| Crystal | Space group | Case | lab value | Functional | Longitudinal sound velocity v_l (polycrystalline) [km/s] | Transverse sound velocity v_t of the polycrystalline aggregate [km/s] | Elastic Debye temperature θ_D [K] |
|---|---|---|---|---|---|---|---|
| Ca3Tl2Cd | P-3m1, No. 164 | - | - | PBEsol | 3.201 | 1.832 | 201.1 |
| zincblende indium phosphide | F-43m, No. 216 | -1% biaxial strain in the (110) plane | unstrained InP (F-43m): transverse speed of sound 3.08 km/s; unstrained InP (zincblende, F-43m): longitudinal speed of sound 5.13 km/s (300 K), Debye temperature 321 K (0 K) | PBEsol | 4.842 | 2.574 | 292.4 |